Simulation summary

According to r2SCAN, Ba3STe2 in P-3m1 has a reciprocal of the direction-averaged inverse hole effective mass of 0.510 m₀. At the PBEsol level, HfLi2Au2Hg in Cm shows an average volume per atom of 17.3 A^3/atom. At the LDA level, CoCuPtAl2 in Pmm2 (1 + 1 superlattice) shows a DOS near E_F (about ±0.4 eV) of 0.559 states/eV per atom. At the OFR2 level, Ti2Pt2CuPdAu2 in P-4m2 (2 + 2 superlattice) shows a DOS near E_F (about ±0.4 eV) of 0.608 states/eV per atom.